DFT results

[r2SCAN] amorphous InGaZnO4 (cooled at 270 K/ps), In atom (bonded to 5 O and 1 H; to 6 O without the defect; 1.97 Å from the defect) at an O vacancy holding one H (charge +1; as H on metal; the missing O was bonded to 2 In and 2 Ga; nearest metals Ga at 1.8 Å, In at 2.1 Å, Ga at 2.3 Å, In at 2.5 Å and In at 3.6 Å) (remark: such values missed their lab check, which had only other elements; a learned potential made the glass): quadrupole coupling C_Q of ¹¹⁵In = 104 MHz, field-gradient asymmetry η = 0.80
[r2SCAN] In-Ga-Zn oxide (amorphous, 1:3:2 metal atomic ratio), In atom (bonded to 6 O at 2.05 to 2.46 Å), no defects, quench #7 (remark: such values missed their lab check, which had only other elements; a learned potential made the glass; the sign means little, as η is near 1): quadrupole coupling C_Q of ¹¹⁵In = 289 MHz, field-gradient asymmetry η = 0.94
[r2SCAN] In-Ga-Zn oxide (amorphous, 1:1:2 metal atomic ratio), In atom (bonded to 5 O and 1 H; to 5 O without the defect; 1.95 Å from the defect) at an O vacancy holding one H (charge +1; as H on metal; the missing O was bonded to 1 In and 2 Zn; nearest metals Zn at 1.8 Å, In at 2.0 Å, Zn at 2.8 Å, Zn at 2.9 Å and Zn at 3.0 Å) (remark: such values missed their lab check, which had only other elements; a learned potential made the glass): quadrupole coupling C_Q of ¹¹⁵In = 252 MHz, field-gradient asymmetry η = 0.27
[HSE06 on r2SCAN geometries] In-Ga-Zn oxide (amorphous, 4:2:3 metal atomic ratio), In atom (bonded to 5 O and 1 H; to 5 O without the defect; 2.14 Å from the defect) at interstitial H (charge -1; as H on metal; nearest metals In at 1.8 Å, In at 2.1 Å, Zn at 2.5 Å, Ga at 2.5 Å and Zn at 3.2 Å) (remark: such values missed their lab check, which had only other elements; a learned potential made the glass; usually not the lowest form at this charge; the sign means little, as η is near 1): quadrupole coupling C_Q of ¹¹⁵In = -275 MHz
[LAK on r2SCAN geometries] In-Ga-Zn oxide (amorphous, 2:1:1 metal atomic ratio), In atom (bonded to 5 O; 2.97 Å from the defect) at an O vacancy holding two H (charge 0; as two H on metals; the missing O was bonded to 2 Ga and 1 Zn; nearest metals Ga at 1.9 Å, Zn at 1.9 Å, Ga at 2.2 Å, Ga at 2.8 Å and In at 3.6 Å) (remark: such values missed their lab check, which had only other elements; a learned potential made the glass; includes a lasting rearrangement of the glass): quadrupole coupling C_Q of ¹¹⁵In = 186 MHz
[r2SCAN with semicore states] amorphous In2O3, In atom (bonded to 5 O at 2.07 to 2.19 Å), defect-free, quenched sample 2 (remark: such values missed their lab check, which had only other elements; a learned potential made the glass): quadrupole coupling C_Q of ¹¹⁵In = 196 MHz
[HSE06 on r2SCAN geometries] In-Ga-Zn oxide (amorphous, 10:1:1 metal atomic ratio), In atom (bonded to 6 O; 3.85 Å from the defect) at interstitial H (charge -1; as a hydroxyl; nearest metals In at 2.6 Å, In at 2.6 Å, In at 2.6 Å, In at 2.7 Å and In at 3.4 Å) (remark: such values missed their lab check, which had only other elements; a learned potential made the glass; it may ionize in a larger cell; metals trap two of the electrons, and in HSE06 such forms are almost never as stable as charge +1): quadrupole coupling C_Q of ¹¹⁵In = 150 MHz
[HSE06 on r2SCAN geometries] a-In-Ga-O (cation ratio In:Ga = 3:1), In atom (bonded to 6 O; 3.31 Å from the defect) at an O vacancy holding two H (charge +2; as one H on metal and a hydroxyl; the missing O was bonded to 3 In; nearest metals In at 1.8 Å, In at 2.2 Å, In at 2.3 Å, In at 3.7 Å and In at 3.7 Å) (remark: such values missed their lab check, which had only other elements; a learned potential made the glass): quadrupole coupling C_Q of ¹¹⁵In = 170 MHz
[r2SCAN] In-Ga-Zn oxide (amorphous, 3:1:2 metal atomic ratio), In atom (bonded to 6 O at 2.11 to 2.35 Å), no defects, quench #5 (remark: such values missed their lab check, which had only other elements; a learned potential made the glass): quadrupole coupling C_Q of ¹¹⁵In = 184 MHz, field-gradient asymmetry η = 0.21
[r2SCAN] In-Ga-Zn oxide (amorphous, 4:1:1 metal atomic ratio), In atom (bonded to 6 O; to 5 O without the defect; 2.60 Å from the defect) at interstitial H (charge -1; as a hydroxyl; nearest metals Zn at 2.3 Å, In at 2.5 Å, In at 2.6 Å, In at 2.6 Å and In at 2.8 Å) (remark: such values missed their lab check, which had only other elements; a learned potential made the glass; it may ionize in a larger cell; metals trap two of the electrons, and in HSE06 such forms are almost never as stable as charge +1): quadrupole coupling C_Q of ¹¹⁵In = -269 MHz, field-gradient asymmetry η = 0.84
[r2SCAN with semicore states] In-Ga-Zn oxide (amorphous, 5:1:3 metal atomic ratio), In atom (bonded to 5 O at 2.05 to 2.27 Å), no defects, quench #1 (remark: such values missed their lab check, which had only other elements; a learned potential made the glass): quadrupole coupling C_Q of ¹¹⁵In = -351 MHz
[r2SCAN with semicore states] In-Ga-Zn oxide (amorphous, 2:2:1 metal atomic ratio), In atom (bonded to 6 O at 2.13 to 2.27 Å), no defects, quench #7 (remark: such values missed their lab check, which had only other elements; a learned potential made the glass): quadrupole coupling C_Q of ¹¹⁵In = 184 MHz
[HSE06 on r2SCAN geometries] In-Ga-Zn oxide (amorphous, 1:2:1 metal atomic ratio), In atom (bonded to 6 O; 3.25 Å from the defect) at interstitial H (charge -1; as a hydroxyl; nearest metals Ga at 2.4 Å, In at 2.5 Å, Ga at 3.0 Å, In at 3.3 Å and Ga at 3.3 Å) (remark: such values missed their lab check, which had only other elements; a learned potential made the glass; metals trap two of the electrons, and in HSE06 such forms are almost never as stable as charge +1; includes a lasting rearrangement of the glass): quadrupole coupling C_Q of ¹¹⁵In = -86 MHz
[LAK on r2SCAN geometries] amorphous In-Ga-Zn oxide (In:Ga:Zn = 3:1:1), In atom (bonded to 6 O at 2.02 to 2.47 Å), defect-free, quenched sample 1 (remark: such values missed their lab check, which had only other elements; a learned potential made the glass): quadrupole coupling C_Q of ¹¹⁵In = -407 MHz
[r2SCAN] In-Ga-Zn oxide (amorphous, 5:1:6 metal atomic ratio), In atom (with a share of the trapped electrons; neighbours O at 2.15, 2.17, 2.18, 2.22 and 2.29 Å; nearest metal In at 2.94 Å; 1.89 Å from the defect) at an O vacancy holding one H (charge -1; as H on metal; the missing O was bonded to 2 In and 2 Zn; nearest metals In at 1.6 Å, In at 1.9 Å, In at 2.5 Å, Zn at 2.5 Å and Zn at 2.8 Å) (remark: such values missed their lab check, which had only other elements; a learned potential made the glass; it may ionize in a larger cell; metals trap two of the electrons, and in HSE06 such forms are almost never as stable as charge +1; includes a lasting rearrangement of the glass): quadrupole coupling C_Q of ¹¹⁵In = 88 MHz, field-gradient asymmetry η = 0.67
[r2SCAN] amorphous In-Zn oxide (In:Zn = 1:2), In atom (bonded to 7 O; to 6 O without the defect; 2.81 Å from the defect) at interstitial H (charge -1; as a hydroxyl; nearest metals Zn at 2.4 Å, Zn at 2.5 Å, In at 2.6 Å, In at 2.6 Å and In at 2.8 Å) (remark: such values missed their lab check, which had only other elements; a learned potential made the glass; it may ionize in a larger cell; metals trap two of the electrons, and in HSE06 such forms are almost never as stable as charge +1; includes a lasting rearrangement of the glass): quadrupole coupling C_Q of ¹¹⁵In = 163 MHz, field-gradient asymmetry η = 0.76